Computed values

formula & symmetry & system & method & result & measured \\
\hline
ordered HfTa0.5Nb0.5C2 & C2/m & (001) in-plane biaxial strain of -3% & r2SCAN & density of states within about 0.2 eV of the Fermi level 0.263 states/eV per atom; energy relative to the unstrained cell 47.49 meV/atom; mean in-plane stress, positive in tension -22.66 GPa & - \\
NiPt3Si4 & Pm & - & rSCAN & density of states within about 0.2 eV of the Fermi level 0.258 states/eV per atom & - \\
ordered W0.4Mo0.6 & C2/m & uniaxial [001] strain of +2% & LDA & density of states within about 0.2 eV of the Fermi level 0.581 states/eV per atom & - \\
Ga2Sb2Se3Te3 & C2/m & - & LDA & density of states within about 0.2 eV of the Fermi level 0.263 states/eV per atom & - \\
AlVGe2 & R3m & - & LDA & density of states within about 0.2 eV of the Fermi level 0.718 states/eV per atom; mean Fermi velocity 4.404 10⁵ m/s & - \\
CsCl-type FeCo & - & - & r2SCAN & density of states within about 0.2 eV of the Fermi level 0.373 states/eV per atom; mean Fermi velocity 6.296 10⁵ m/s; spin polarisation near the Fermi level -31.48 %; largest spin moment on one atom 2.997 μB & ordered moment 2.9 μB (for Fe, ordered alloy, neutron diffraction and magnetometer) \\
CuGe & P6/mmm & - & PBE & density of states within about 0.2 eV of the Fermi level 0.412 states/eV per atom & - \\
Cu3GeO4 & Cm & - & LDA+U & density of states within about 0.2 eV of the Fermi level 0.453 states/eV per atom & - \\